DFT results

r2SCAN run on baddeleyite-type HfO2, substitutional osmium on the hafnium site, spin-polarized, total moment 2 μB at charge state 0 and 1 μB at charge state -1 (remark: such values missed their lab check) finished: emission FWHM at 0 K for electron capture in charge state 0 = 0.49 eV
r2SCAN run on beta-Si3N4 (space group #176), gold interstitial, spin-polarized, total moment 1 μB at charge state -2 and 0 μB at charge state -3 (remark: one charge is never the lowest (negative U); such values missed their lab check) finished: full width at half maximum of the emission band at 0 K for hole capture at charge -3 = 0.63 eV
r2SCAN run on Si, hydrogen interstitial paired with a substitutional carbon atom, spin-polarized, total moment 0 μB at charge state +1 and 1 μB at charge state 0 (remark: one charge would lose its carrier to a band; such values missed their lab check) finished: emission FWHM at 0 K for electron capture in charge state +1 = 0.10 eV
DD-r2SCAN run on wurtzite GaN (space group P63mc), Mn on Ga's site, net spin 3 μB at charge +1 and 4 μB at charge 0 (remark: such values missed their lab check) finished: emission FWHM at 0 K for electron capture in charge state +1 = 0.51 eV